{"formula": "cubic Ir (111)/rhombohedral Sb2Te3 (0001) interface", "xc": "r2SCAN+rVV10", "shortest nearest-neighbor distance across the interface [Å]": 2.56, "interface dipole [eV]": 1.03}
{"formula": "cubic C (110)/orthorhombic Si2CN4 (100) interface", "xc": "r2SCAN+rVV10", "shortest nearest-neighbor distance across the interface [Å]": 1.38}
{"formula": "P63/mmc Ru(0001) on F-43m CdS(111)A", "xc": "r2SCAN+rVV10", "shortest nearest-neighbor distance across the interface [Å]": 2.28, "interface dipole [eV]": 0.96}
{"formula": "rutile RuO2 (101)/chalcopyrite CuBS2 (110) interface", "xc": "r2SCAN+rVV10", "shortest nearest-neighbor distance across the interface [Å]": 1.34, "interface dipole [eV]": 0.10}